{"compound": "freestanding (101)-oriented tetragonal Hf₀.₅Zr₀.₅O₂ (P42/nmc) thin film with a thickness of 6 cation layers", "system": "indexed on a 3.6 × 3.6 × 5.2 Å cell, Hf and Zr in alternate planes, bare, doped with 1 La for Hf and 1 F for O per 45 Å² cell, dopants in the outermost cation layer", "method": "r²SCAN+rVV10", "remark": "not checked against measurements; the doped film is only metastable", "shortest lanthanum–fluorine distance [Å]": 3.61, "average change in bond vectors far from the dopants [Å]": 0.01}